r2SCAN meta-GGA run on Ag4SnP10 (space group R3m), (0001) surface, ending in Ag over 3 P finished: work function φ = 5.14 eV
r2SCAN meta-GGA run on LaPdIn(11-21) slab (space group P-62m), terminated by 2 Pd, with 2 La beneath finished: work function φ = 3.21 eV
r2SCAN meta-GGA run on Cr3Co(1 1 0) slab (space group Pm-3n), Cr-terminated, with Co beneath finished: work function φ = 3.89 eV
r2SCAN meta-GGA run on Ba3Au2In4(2 0 -1) slab (space group C2/m), Au-terminated, with Ba beneath finished: work function φ = 2.64 eV
r2SCAN meta-GGA run on PtCuSn2 (space group P-3m1), (0001) surface, ending in Sn over Pt finished: work function φ = 4.00 eV
r2SCAN meta-GGA run on L12 Fe3Ga(1 0 0) slab, FeGa-terminated, with 2 Fe beneath finished: work function φ = 4.57 eV
r2SCAN meta-GGA run on YRhSn(11-21) slab (space group P-62m), RhSn-terminated, with Y beneath finished: work function φ = 4.18 eV
r2SCAN meta-GGA run on NdGeSi (space group Imma), (013) surface, ending in Si over Ge finished: work function φ = 4.19 eV
r2SCAN meta-GGA run on Ti2S3(0001) slab (space group R-3), terminated by a half layer of Ti, with 3 S beneath finished: work function φ = 3.61 eV
r2SCAN meta-GGA run on Hf2MnFe3(0001) slab (space group R-3m), terminated by a half layer of Hf, with 3 Fe beneath finished: work function φ = 3.44 eV
r2SCAN meta-GGA run on CsCl-type LaZn (space group Pm-3m), (110) surface, ending in LaZn over LaZn finished: work function φ = 2.91 eV
r2SCAN meta-GGA run on Ti3Ru4Zn (space group R-3m), (0001) surface, ending in Zn over Ru finished: work function φ = 4.45 eV
r2SCAN meta-GGA run on Sr4AgZn3(0 0 1) slab (space group Pmm2), Sr-terminated, with Ag beneath finished: work function φ = 2.41 eV
r2SCAN meta-GGA run on Sr4Ir6O19 (space group I23), (110) surface, ending in 0.5 Sr (out of SrO2) over IrO2, 3 O, 2 Ir, 3 O, IrO2, SrO2 and Ir finished: work function φ = 5.34 eV
r2SCAN meta-GGA run on LuCu2O4(1 1 0) slab (space group I4_1/a), O-terminated, with 2 Cu beneath finished: work function φ = 5.61 eV
r2SCAN meta-GGA run on Nb3Si2(1 0 0) slab (space group P4/mbm), Nb-terminated, with Si beneath finished: work function φ = 3.33 eV
r2SCAN meta-GGA run on Ta4Nb3(10-17) slab (space group R-3m), Ta4Nb3-terminated, with Ta4Nb3 beneath finished: work function φ = 4.73 eV
r2SCAN meta-GGA run on CoPd3(1 0 0) slab (space group P4/mmm), terminated by a half layer of Pd, with CoPd beneath finished: work function φ = 4.61 eV
r2SCAN meta-GGA run on LaAu(0 1 0) slab (space group Cmcm), La-terminated, with Au beneath finished: work function φ = 2.72 eV
r2SCAN meta-GGA run on InSiO3(0001) slab (space group P-31m), In-terminated, with 3 O beneath finished: work function φ = 4.79 eV
r2SCAN meta-GGA run on La2Ni2Al(1 1 0) slab (space group C2/c), terminated by a half layer of La, with Ni beneath finished: work function φ = 2.24 eV
r2SCAN meta-GGA run on TaV2B6(0001) slab (space group P6/mmm), terminated by 6 B, with TaV2 beneath finished: work function φ = 6.24 eV
r2SCAN+rVV10 run on InTe-II(1 0 0) slab, InTe-terminated, with InTe beneath finished: work function φ = 4.45 eV
r2SCAN meta-GGA run on Ni4GeSi3 (space group P21/m), (012) surface, ending in GeSi3 over 4 Ni finished: work function φ = 4.77 eV
r2SCAN+rVV10 run on LaAuSb2(0 0 1) slab (space group P4/nmm), La-terminated, with Sb beneath finished: work function φ = 3.68 eV
r2SCAN meta-GGA run on Sr4YIn5(1 0 0) slab (space group P4/mmm), terminated by In (out of 5 In), with Sr4Y beneath finished: work function φ = 3.31 eV
r2SCAN meta-GGA run on NdNiC2(1 1 1) slab (space group Amm2), Ni-terminated, with Nd beneath finished: work function φ = 2.87 eV
r2SCAN meta-GGA run on PdAuBi2(0001) slab (space group P-3m1), Bi-terminated, with Pd beneath finished: work function φ = 4.23 eV
r2SCAN meta-GGA run on La7Pt3(10-11) slab (space group P6_3mc), Pt-terminated, with 2 La beneath finished: work function φ = 2.74 eV
r2SCAN meta-GGA run on Y2CuZn2(2 0 -1) slab (space group C2/m), Y2Zn-terminated, with Zn beneath finished: work function φ = 2.85 eV
r2SCAN meta-GGA run on Fe2CuGe2 (space group Pmma), (100) surface, ending in FeGe2 over FeCu finished: work function φ = 4.49 eV
r2SCAN+rVV10 run on Ho5Sb3(10-11) slab (space group P6_3/mcm), terminated by 2 Ho, with Sb beneath finished: work function φ = 3.07 eV